PBEsol run on Cs2CoS2F (space group P-3m1), uniaxial [0001] strain of +2.25% finished: frequency of the lowest Γ-point optical mode (negative values denote imaginary frequencies) = 46.27 cm^-1
r2SCAN run on Sc3SeS (space group P2/m), at the lattice parameters of In3SeS finished: frequency of the lowest Γ-point optical mode (negative values denote imaginary frequencies) = 81.18 cm^-1